DFT results

Q: What does optB88-vdW give for CaMn2Bi2 (P21/m) (remark: not the ground state; doubtful: it includes the strain energy of another functional's geometry)?
A: The heat of formation is 0.0 eV per atom.

Q: What does rev-vdW-DF2 give for an In_Al center (site 1 of 2) in orthorhombic W3Mo3Al2 (#25) (1 in 8) (remark: doubtful: it includes the strain energy of another functional's geometry)?
A: The ΔE_sub is 1.9 eV.

Q: What does HSEsol give for monoclinic ScCu4Ga3O8 (#10)?
A: The computed widest DOS gap near the Fermi level E_F is 2.519 eV and the computed HOMO-LUMO energy gap ΔE_HL is 2.519 eV.

Q: What does PBEsol give for the (11-20) facet of rhombohedral Co3Ag2Cu2 (#160) (3.9 Å film)?
A: The magnetic moment per atom is 0.8 μ_B/atom.

Q: What does rMGGAC give for tetragonal Mg4In3Cd (#123)?
A: The computed E_g is 0.0 eV.

Task: estimate the HSE06 result for the (110) facet of tetragonal Ti4NbRu5 (#123) (6.5 Å film).
Answer: N(E) within ~0.2 eV of E_F 0.507 states/eV per atom

Q: What does r2SCAN give for a neutral Fe vacancy in DyFe4Cu3O12 (Im-3) (40-atom cell, from the pure elements) (remark: doubtful: it includes the strain energy of another functional's geometry)?
A: The E_f is 3.7 eV.

Task: estimate the HSE06 result for an In_Ga center in rhombohedral niobium gallium carbide (Nb2GaC) (#166) (1 in 7).
Answer: ΔE_sub 0.4 eV

Q: What does PET-MAD-S 1.6 (machine-learned potential) give for monoclinic CsAuClF2 (#12)?
A: The Hill-averaged shear modulus G_H is 4.33 GPa, the Hill Young's modulus E_H is 11.62 GPa, the isotropic Poisson ratio (VRH) is 0.343, the polycrystalline longitudinal sound velocity is 1.909 km/s, the aggregate shear-wave velocity V_S is 0.933 km/s and the θ_D from the mean sound velocity is 104.1 K.

Task: estimate the LDA result for a Pb_In center (9-fold site) in orthorhombic La5In3O (#69) (1 in 12) (remark: doubtful: it includes the strain energy of another functional's geometry).
Answer: ΔE_sub -0.5 eV

Q: What does rev-vdW-DF2 give for triclinic NiSeS5F2 (#1)?
A: The electron band mass is 1.20 mₑ.

Q: What does BEEF-vdW give for CdMn2Br6 (P-31m)?
A: The magnetic moment per atom is 1.1 μ_B/atom.